formula  symmetry  theory  result
triclinic Cd₂CP₂O₆Cl₂·5H₂O  P-1  r2SCAN + SOC  energy separation of the spin-split valence bands 0.00 meV; linear-in-k valence-band spin-splitting parameter 0.00 eV Å; magnitude of the conduction-band spin splitting 0.00 meV; conduction-band spin-splitting coefficient α 0.00 eV Å
orthorhombic Cd₂BeO₃  Cmc2₁  r2SCAN + SOC  energy separation of the spin-split valence bands 0.00 meV; magnitude of the conduction-band spin splitting 0.00 meV
triclinic K₂Ga₂O(PO₄)₂  P-1  r2SCAN + SOC  energy separation of the spin-split valence bands 0.00 meV; linear-in-k valence-band spin-splitting parameter 0.00 eV Å; magnitude of the conduction-band spin splitting 0.00 meV; conduction-band spin-splitting coefficient α 0.00 eV Å
rhombohedral NaLi₂LaCl₆  R3  r2SCAN + SOC  energy separation of the spin-split valence bands 10 meV; linear-in-k valence-band spin-splitting parameter 0.10 eV Å; magnitude of the conduction-band spin splitting 10 meV
tetragonal Sr₄SnSe₅  I4  r2SCAN + SOC  energy separation of the spin-split valence bands 0.00 meV; magnitude of the conduction-band spin splitting 0.00 meV
monoclinic RbVO₂(SO₄)·3H₂O  P2₁  r2SCAN + SOC  energy separation of the spin-split valence bands 3 meV; magnitude of the conduction-band spin splitting 0.00 meV
trigonal LaMg₂MnH₈  P-3m1  r2SCAN + SOC  energy separation of the spin-split valence bands 0.00 meV; linear-in-k valence-band spin-splitting parameter 0.00 eV Å; magnitude of the conduction-band spin splitting 0.00 meV; conduction-band spin-splitting coefficient α 0.00 eV Å
ReSeS  P-1  r2SCAN + SOC  energy separation of the spin-split valence bands 0.00 meV; linear-in-k valence-band spin-splitting parameter 0.00 eV Å; magnitude of the conduction-band spin splitting 0.00 meV; conduction-band spin-splitting coefficient α 0.00 eV Å
rhombohedral BiInS₂  R3m  r2SCAN + SOC  energy separation of the spin-split valence bands 200 meV; linear-in-k valence-band spin-splitting parameter 1.2 eV Å; magnitude of the conduction-band spin splitting 430 meV; conduction-band spin-splitting coefficient α 2.6 eV Å
monoclinic YAs₃S₆  P2₁/m  r2SCAN + SOC  energy separation of the spin-split valence bands 0.00 meV; linear-in-k valence-band spin-splitting parameter 0.00 eV Å; magnitude of the conduction-band spin splitting 0.00 meV; conduction-band spin-splitting coefficient α 0.00 eV Å
trigonal Ge₂As₂Se₅  P-3m1  r2SCAN + SOC  energy separation of the spin-split valence bands 0.00 meV; linear-in-k valence-band spin-splitting parameter 0.00 eV Å; magnitude of the conduction-band spin splitting 0.00 meV; conduction-band spin-splitting coefficient α 0.00 eV Å
tetragonal FrLaNb₂O₇  P4/mmm  r2SCAN + SOC  energy separation of the spin-split valence bands 0.00 meV; linear-in-k valence-band spin-splitting parameter 0.00 eV Å; magnitude of the conduction-band spin splitting 0.00 meV; conduction-band spin-splitting coefficient α 0.00 eV Å
tetragonal Cs₅P₅Se₁₂  P-4  r2SCAN + SOC  energy separation of the spin-split valence bands 16 meV; linear-in-k valence-band spin-splitting parameter 0.21 eV Å; magnitude of the conduction-band spin splitting 0.00 meV
tetragonal Ca₄BiSbO  I4mm  r2SCAN + SOC  energy separation of the spin-split valence bands 0.00 meV; magnitude of the conduction-band spin splitting 0.00 meV
C8H13Br2NO4  P21  r2SCAN + SOC  energy separation of the spin-split valence bands 15 meV; linear-in-k valence-band spin-splitting parameter 0.07 eV Å; magnitude of the conduction-band spin splitting 0.00 meV
InSiS3  C2/m  r2SCAN + SOC  energy separation of the spin-split valence bands 0.00 meV; linear-in-k valence-band spin-splitting parameter 0.00 eV Å; magnitude of the conduction-band spin splitting 0.00 meV; conduction-band spin-splitting coefficient α 0.00 eV Å